Computed values

Crystal & Symmetry & Case & Theory & Remark & Result \\
\hline
SnPbGe2Si8 & No. 1 & (010) plane strained biaxially by -1.2% & PET-OMat-S (machine-learned potential) & - & ΔE vs. the undeformed cell 3.121 meV/atom; average in-plane stress (tensile positive) -1.755 GPa \\
CoAlSi & P21/m & - & DFT-LDA & - & E_form -0.48 eV per atom \\
ScNiF6 & No. 148 & at a pressure of 6 GPa & PET-OMat-S (machine-learned potential) & without LO-TO splitting & highest Γ-point phonon frequency 603 cm⁻¹ \\
BaSr3Sn2S8 & No. 5 & - & HSE06 hybrid DFT & - & mass density 3.687 g/cc; avg. NN distance rNN 2.554 Å; lattice parameter along the a axis 10.55 Å; b lattice parameter 7.262 Å; cell length c 10.51 Å; β angle of the conventional unit cell 90.33 deg \\